Computed values

formula & space group & case & method & remark & result \\
\hline
NbW & P3m1 & - & r2SCAN & - & density of states within about 0.2 eV of the Fermi level 0.803 states/eV per atom \\
MoWSe2Te2 & P-6m2, hexagonal & - & rev-vdW-DF2 & doubtful & hole mass (harmonic mean over directions) 0.897 m_e \\
TiZrN2 & P4/mmm, tetragonal & - & r2SCAN+rVV10 & - & density of states within about 0.2 eV of the Fermi level 0.394 states/eV per atom; mean Fermi velocity 7.706 10⁵ m/s \\
InGaS2 & P-6m2 & +3% uniaxial strain along [0001], other dimensions held & PBE+D3 & - & computed band gap 1.10 eV \\
SnAgLu & P-62m, hexagonal & - & PBEsol & - & volume 21.8 Å³ per atom \\
GeSi2 & C2/m, monoclinic & - & PBEsol & - & lowest optical phonon at the zone centre (negative if imaginary) 96.77 cm⁻¹ \\
Zn3SSe2 & P3m1, trigonal & -0.5% uniaxial strain along [1-100] & GLLB-SC & - & hole mass (harmonic mean over directions) 0.319 m_e \\
TiHfPb2O6 & P4/mmm, tetragonal & - & r2SCAN & - & volume 13.1 Å³ per atom \\
BiTlO3 & Pbcm, orthorhombic & - & PBEsol & without LO-TO splitting & highest zone-center phonon 661 cm⁻¹ \\
Cu2O & Pn-3m & -1.5% uniaxial strain along [111] & PBEsol & - & energy relative to the unstrained cell 0.129 meV/atom; uniaxial stress, positive in tension -0.124 GPa \\
AlGaIn2O6 & Cm, monoclinic & -3.6% biaxial strain in the (100) plane & HSE06@PBE & - & computed band gap 3.40 eV \\
TiZrHf2O8 & P2, monoclinic & +0.8% uniaxial strain along [001] & SevenNet-l3i5 (machine-learned potential) & - & energy relative to the unstrained cell 0.241 meV/atom; uniaxial stress, positive in tension 0.712 GPa \\